First-principles data

Within DFT-r2SCAN, ordered YIn$_{0.5}$Al$_{0.5}$ [Amm2, no. 38] is found to have a resistivity ρ at 300 K of 51.0 μΩ cm.
Within DFT-r2SCAN, ordered Ta$_{0.5}$Nb$_{0.5}$WP$_2$ [P$\bar{6}$m2, no. 187] is found to have a resistivity ρ at 300 K of 16.8 μΩ cm.
Within DFT-PBEsol, TaV$_5$C$_3$ [R3, no. 146] is found to have a resistivity ρ at 300 K of 30.5 μΩ cm.
PtZnSi [P4/nmm] was studied in DFT-r2SCAN, where its resistivity ρ at 300 K equals 18.4 μΩ cm.
Within DFT-r2SCAN, InSi$_2$ [R$\bar{3}$m, no. 166] is found to have a resistivity ρ at 300 K of 22.1 μΩ cm.
Within DFT-PBEsol, SrHfAu$_2$Ga$_2$ [P$\bar{6}$m2, no. 187] is found to have a resistivity ρ at 300 K of 21.3 μΩ cm.
Within DFT-PBEsol, W$_2$IrRh [Cmmm, no. 65] is found to have a resistivity ρ at 300 K of 7.2 μΩ cm.
Within DFT-r2SCAN, Ga$_2$NAs [R3m, no. 160] (at 3 GPa) is found to have a resistivity ρ at 300 K of 45.8 μΩ cm.
Within DFT-r2SCAN, LaAuGa$_2$ [R$\bar{3}$m, no. 166] is found to have a resistivity ρ at 300 K of 27.0 μΩ cm.
Within DFT-PBEsol, LaIr$_3$Ni$_2$ [P6/mmm, no. 191] is found to have a resistivity ρ at 300 K of 24.0 μΩ cm.
Y$_4$CNS$_2$ [P2/m, no. 10] was studied in DFT-PBEsol, where its resistivity ρ at 300 K equals 19.6 μΩ cm.
Within DFT-PBEsol, TaCo [Cmcm, no. 63] is found to have a resistivity ρ at 300 K of 29.5 μΩ cm.
Within DFT-PBEsol, IrPd$_3$In$_4$ [P4/mmm, no. 123] is found to have a resistivity ρ at 300 K of 13.2 μΩ cm.
Within DFT-PBEsol, NbW$_4$Mo [P3m1, no. 156] is found to have a resistivity ρ at 300 K of 4.2 μΩ cm.
Within DFT-PBEsol, Hf4AlC2As [P-6m2] is found to have a resistivity ρ at 300 K of 27.0 μΩ cm.
Within DFT-PBEsol, Mg2ZrPt3 [P4/mmm] (on the lattice of Mg2TaPt3) is found to have a resistivity ρ at 300 K of 8.8 μΩ cm.
TaNb2Al9 [Fmmm] was studied in DFT-r2SCAN (remark: doubtful), where its resistivity ρ at 300 K equals 24.7 μΩ cm.
WMo$_5$N$_3$ [P3m1, no. 156] was studied in DFT-PBEsol, where its resistivity ρ at 300 K equals 33.7 μΩ cm.
Within DFT-PBEsol, Ge$_5$C [I$\bar{4}$m2, no. 119] (remark: doubtful) is found to have a resistivity ρ at 300 K of 54.0 μΩ cm.
Within DFT-PBEsol, Cd$_2$ScGe [P4/mmm, no. 123] (remark: doubtful) is found to have a resistivity ρ at 300 K of 11.7 μΩ cm.
Zr$_3$N [P6$_3$22, no. 182] was studied in DFT-PBEsol, where its resistivity ρ at 300 K equals 51.7 μΩ cm.
Within DFT-PBEsol, SrCu3Zn2 [P6/mmm] (on the lattice of SrRh3Zn2) is found to have a resistivity ρ at 300 K of 8.9 μΩ cm.
VW2NbSi8 [P4/mmm] was studied in DFT-r2SCAN, where its resistivity ρ at 300 K equals 17.4 μΩ cm.
BaAuGe [P$\bar{6}$m2, no. 187] was studied in DFT-PBEsol (remark: doubtful: two programs disagree under PBEsol), where its resistivity ρ at 300 K equals 97.2 μΩ cm.
Within DFT-PBEsol, Ta$_2$GeC [P6$_3$/mmc, no. 194] is found to have a resistivity ρ at 300 K of 16.3 μΩ cm.
BaRh$_2$Sb [R$\bar{3}$m, no. 166] was studied in DFT-r2SCAN, where its resistivity ρ at 300 K equals 33.2 μΩ cm.
Within DFT-PBEsol, Ti$_6$CoSe$_2$ [P$\bar{6}$2m, no. 189] is found to have a resistivity ρ at 300 K of 51.5 μΩ cm.
Within DFT-PBEsol, PdCuIn$_4$ [I422, no. 97] is found to have a resistivity ρ at 300 K of 10.1 μΩ cm.
Hf$_2$CGe [R3m, no. 160] was studied in DFT-PBEsol, where its resistivity ρ at 300 K equals 20.7 μΩ cm.
Within DFT-PBEsol, ZrCuSiP [P4/nmm, no. 129] is found to have a resistivity ρ at 300 K of 15.5 μΩ cm.
NbHfTaC$_3$ [Imm2, no. 44] was studied in DFT-r2SCAN, where its resistivity ρ at 300 K equals 21.7 μΩ cm.
Nb$_2$Cu [P4/nmm, no. 129] (with the lattice vectors of Nb$_2$Au) was studied in DFT-PBEsol, where its resistivity ρ at 300 K equals 35.7 μΩ cm.